| Compound | Space group | Case | Theory | Remark | Result |
|---|---|---|---|---|---|
| monoclinic hafnia | - | H-Ti pair (H<sub>i</sub>–Ti<sub>Hf</sub>), total spin moment of 1 μB in the -2 charge state and 2 μB in the -3 charge state | HSE06 | the pair isn't bound at some charges; the host also self-traps holes; such values missed their lab check | emission width at 0 K (hole capture at charge -3) 0.56 eV |
| decomposition SiIN(CH<sub>3</sub>)<sub>2</sub>* → N(CH<sub>3</sub>)<sub>2</sub>* + SiI* on MoSi<sub>2</sub>(110) (tetragonal, Mo/Si-terminated) | - | - | harmonic transition-state theory on r²SCAN+rVV10//rev-vdW-DF2 | the same calculation in rev-vdW-DF2 missed its lab check on barriers | log10 of the backward rate constant in s⁻¹ (300 °C, per site at unit coverages) 5.2 |
| a-InGaZnO (In:Ga:Zn = 1:4:1) | - | Zn atom (bonded to 4 O; to 5 O without the defect; 3.80 Å from the defect) at an O vacancy with one H 2.6 Å away (charge -1; as H on metal; the missing O was bonded to 1 In and 2 Ga; the metals nearest to the vacant site are Ga at 1.4 Å, In at 1.9 Å, Ga at 2.1 Å, Zn at 3.1 Å and Ga at 3.4 Å) | LAK on r²SCAN geometries | such values missed their lab check; a learned potential made the glass; metals trap two of the electrons, and in HSE06 such forms are almost never as stable as charge +1 | quadrupole coupling C_Q of ⁶⁷Zn -18.0 MHz |
| amorphous GaZnO_x (Ga/Zn = 1/1) | - | O atom (neighbours Ga at 1.90 Å (which has 4 O), Ga at 1.93 Å (3 O), Zn at 2.06 Å (4 O), Zn at 2.20 Å (4 O); 2.77 Å from the defect) at an O vacancy holding one H (charge +1; as H on metal; the missing O was bonded to 2 Ga and 1 Zn; nearest metals Ga at 1.8 Å, Ga at 2.7 Å, Zn at 3.0 Å, Zn at 3.5 Å and Ga at 3.6 Å) | r²SCAN | such values missed their lab check; a learned potential made the glass; the sign means little, as η is near 1 | quadrupole coupling C_Q of ¹⁷O -1.76 MHz; field-gradient asymmetry η 0.83 |
| Ta2N | P-31m | In migration by the interstitial mechanism | RPBE on r²SCAN geometries | not checked against measurements | migration barrier (within the (001) plane) 1.44 eV; upper bound on the migration barrier (in all three dimensions) 2.95 eV; solution energy at the highest saddle (against bulk In) 10.53 eV |
| MgO (magnesium oxide) | - | vacancy-B pair (VMg–BMg), charge 0, spin 1/2, about Cs symmetry, nucleus: O with 6 Mg at 2.08 to 2.14 Å, 2.93 Å from the atom with the most spin, mean of 2 alike | HSE06 | HSE06, which gave the structure, may spread the hole too far | isotropic ¹⁷O hyperfine coupling a -2.04 MHz; axial ¹⁷O hyperfine coupling b (A∥ = a + 2b) -5.01 MHz; quadrupole coupling eQVzz/h of ¹⁷O -0.68 MHz; field-gradient asymmetry η 0.67; net spin on the atom (in its Voronoi cell) 0.027 electrons; net s spin on the atom (in its PAW sphere) 0.001 electrons |
| scission of the Zn-O bond of Zn(OH)(H<sub>2</sub>O)<sub>2</sub>-OZn(OH)(H<sub>2</sub>O)<sub>2</sub> by oxalic acid in aqueous medium, with Zn(OH)(H<sub>2</sub>O)<sub>2</sub>-OZn(OH)(H<sub>2</sub>O)<sub>2</sub> a cluster model of an oxide of In, Ga, Zn or Sn such as IGZO or ITO | - | 3 additional explicit water molecules, 1 M etchant, pathway in which the metal first binds the incoming group | ωB97M-V/C-PCM//B3LYP-D4 | this method missed its lab check; includes the metal's uptake of water; the metal may hold too few waters; forms with a further bridge, which can be much lower, were left out | Gibbs energy of the reactant complex relative to the separated reactants (25 °C) -79.8 kJ/mol; Gibbs energy of the first transition state relative to the separated reactants (Zn-O forms, 25 °C) -80.2 kJ/mol; Gibbs energy of the first intermediate relative to the separated reactants (with the bond whole and a new group other than water on the metal, 25 °C) -97.2 kJ/mol; Gibbs energy of the second intermediate relative to the separated reactants (with the bond whole and a new group other than water on the metal, 25 °C) -118.8 kJ/mol |
| slab of GaN with SiO<sub>2</sub>-covered polar faces | - | Ga atom (bonded to 4 N at 1.83 to 1.94 Å; 1.8 Å from the defect's centre; 1.6 Å into the GaN from the interface at the N face (000-1) of GaN) at an N dangling bond (backed by three Ga) (charge -1; 1.0 Å into the GaN from the interface at the N face (000-1) of GaN) in a stack | HSE06 | one small model of the interface | intrinsic-atomic-orbital (IAO) charge of Ga (ground state) 0.84 e |
| ordered In<sub>0.25</sub>Al<sub>0.75</sub>P | P-43m, No. 215 | Na dopant on an Al site (NaAl), alloy with an ordered atomic arrangement | HSE06 | a charge may not be stable | highest stable charge 4 e |
| reaction Ru(cymene)(tmm)* → Ru(tmm)* + cymene* on Ru(0001) precovered with 1.9 tmm per nm² | - | 1.59 nm² cell, cymene: p-cymene, tmm: trimethylenemethane | optB88-vdW//rev-vdW-DF2 | the same calculation in rev-vdW-DF2 missed its lab check on clean surfaces' barriers; DFT didn't follow the whole path; it binds differently on the clean surface; the clean surface's value is doubtful | energy of the transition state less that on the clean surface, both relative to the gas 0.90 eV |
| interstitial C at the Σ5 (310)[001] symmetric tilt grain boundary in fluorite CoSi2 | - | one solute atom per 0.89 nm² | r²SCAN | not checked against measurements; it's nearly two separate defects in one place; may depend strongly on the coverage; the host has moments that may be an artifact; the fracture surfaces are metastable | free-surface segregation energy from its most stable form, which pushes one Co off its site into an interstice, in bulk CoSi2 (negative if bound) (solute at its most stable site on either fracture surface) -1.97 eV |
| amorphous InGaO_x (In/Ga = 1/5) | - | O atom (bonded to 3 Ga; 2.93 Å from the defect) at interstitial H (charge -1; as H on metal; nearest metals In at 1.7 Å, Ga at 2.3 Å, Ga at 2.7 Å, Ga at 2.9 Å and Ga at 3.0 Å) | LAK on r²SCAN geometries | such values missed their lab check; a learned potential made the glass; usually not the lowest form at this charge; includes a lasting rearrangement of the glass | quadrupole coupling C_Q of ¹⁷O 5.56 MHz |